Computed values

Within rMS-RPBEl, In2SnGeGa2S6 (Amm2, #38) is found to have a calculated bandgap energy of 0.00 eV. Within DFT-PBEsol, Sc2HfNiCu2Al3 (Amm2) (+3.6% biaxial strain in the (001) plane) is found to have an electronic density of states near the Fermi level (within about 0.2 eV) of 0.677 states/eV per atom, a strain-induced change in total energy of 22.50 meV/atom and a mean in-plane stress (negative in compression) of 5.994 GPa.